Formula	Symmetry	Case	Theory	Remark	σ_abs at the first O K-edge XAS peak (BSE) [Mb]
(NO)(AsF6)	P1	-	the Bethe-Salpeter equation for an X-ray absorption spectrum (on r2SCAN's bands)	-	9.93
Ga3OCl5	P-1	element: O	the Bethe-Salpeter equation for an X-ray absorption spectrum (on r2SCAN's bands)	-	3.13
NbNOF6	P-1	-	the Bethe-Salpeter equation for an X-ray absorption spectrum (on r2SCAN's bands)	-	9.99
Cu2SiC2O2F6	P-3	-	the Bethe-Salpeter equation for an X-ray absorption spectrum (on r2SCAN's bands)	-	7.20
MgAl3NOF12	Cm	-	the Bethe-Salpeter equation for an X-ray absorption spectrum (on r2SCAN's bands)	-	8.99
Li4Ca(O2)3	P-6c2	-	the Bethe-Salpeter equation for an X-ray absorption spectrum (on r2SCAN's bands)	-	5.41
Ga3OBr5	P-1	element: O	the Bethe-Salpeter equation for an X-ray absorption spectrum (on r2SCAN's bands)	-	2.80
K6O2Se	P-31m	-	the Bethe-Salpeter equation for an X-ray absorption spectrum (on r2SCAN's bands)	-	0.90
AlVO4	P-1	-	the Bethe-Salpeter equation for an X-ray absorption spectrum (on r2SCAN's bands)	at one of O's 12 sites	2.23
(NO)(BF4)	Pnma	-	the Bethe-Salpeter equation for an X-ray absorption spectrum (on r2SCAN's bands)	-	10.04
Ca2(O2)F2	C2/m	-	the Bethe-Salpeter equation for an X-ray absorption spectrum (on r2SCAN's bands)	-	5.31
CsBiO3	P63/mmc	-	the Bethe-Salpeter equation for an X-ray absorption spectrum (on r2SCAN's bands)	-	3.02